Computed values

Calculations on Ga4B3Sb7 in No. 146 with HSE06 yield a theoretical Eg (direct) of 1.611 eV.

With PET-OMAD-S (machine-learned potential), we obtain for Pb3SnS3Te in No. 38 a min. optical phonon freq. at Γ (imag. as negative) of -76.35 cm-1.

With SevenNet-0+D3(BJ) (machine-learned potential), we obtain for Al2TaNbO8 in No. 8 a min. optical phonon freq. at Γ (imag. as negative) of 96.12 cm-1.

Calculations on Pb3SnCd2Te6 in P-3m1 (P-3m1 order with 0% unlike pairs) with HSE06 yield an E_form of -0.40 eV atom⁻¹.

With PBEsol, we obtain for Sn4SiCGe4 in No. 1 ((001) biaxial strain, ε = -0.5%) a mean atomic volume of 23.6 Å³/atom.

With PBEsol+SOC, we obtain for MoAlGe in I4mm a theoretical E_gap of 0.00 eV.

With MACE-MPA-0 (machine-learned potential), we obtain for MgPtSi in No. 62 (remark: without LO-TO splitting) a highest-frequency Γ mode without LO–TO splitting of 346 cm-1.

With LDA, we obtain for Ni3Tl2SeS in No. 160 a theoretical E_gap of 0.00 eV.

Calculations on Y2AgZn4Ga3 in No. 115 with PET-OMat-S (machine-learned potential) yield a Voigt–Reuss–Hill shear modulus of 31.08 GPa, a Hill-averaged Young's modulus of 81.84 GPa, a single-crystal elastic constant C11 of 106.5 GPa, a single-crystal elastic constant C12 of 48.75 GPa, a single-crystal elastic constant C13 of 64.04 GPa and a single-crystal elastic constant C33 of 105.5 GPa.

Calculations on KVSe2O8 in No. 12 (lattice fixed to that of KVS2O8) with rMGGAC yield a maximum local spin moment of 0.013 μB.

Calculations on In4GaB2P7 in No. 44 ((010) biaxial strain, ε = +1%) with PBEsol yield a photon energy at which the absorption coefficient reaches 10 μm⁻¹ of 1.968 eV, a reflectance at 589 nm of 40.03 %, a real part of the complex refractive index at 589 nm of 4.343, an extinction coefficient k at 589 nm of 0.649, a real part of the complex refractive index at 193 nm of 1.211 and an extinction coefficient k at 193 nm of 2.563.

Calculations on ilmenite-type ZnSnO3 in No. 148 (+1% [0001] uniaxial strain, lateral dimensions fixed) with PBEsol yield an electron effective mass m* of 0.18 m₀.

Calculations on Ti3VRu2Si4 in No. 38 (under uniaxial strain of +1.5% in the [010] direction) with r2SCAN yield a lattice parameter along the a axis of 3.807 Å, a b-axis lattice constant of 8.870 Å, a c of 8.551 Å, a crystallographic density Dx of 5.854 g/cm3, a nearest-neighbor distance averaged over all atoms of 2.448 Å and a min. V–1NN distance of 2.505 Å.

Calculations on NbCu2CoAl2 in No. 51 with r2SCAN+rVV10 yield a density of electronic states g(E) within roughly 0.4 eV on either side of the Fermi level of 0.528 states/eV per atom.

With HSE06, we obtain for BaMg2La in Fm-3m a density of electronic states g(E) within roughly 0.2 eV on either side of the Fermi level of 0.762 states/eV per atom and an average Fermi velocity of 4.474 10⁵ m/s.

With MACE-MPA-0 (machine-learned potential), we obtain for LiZrPdGa in No. 215 a bulk modulus B of 91 GPa.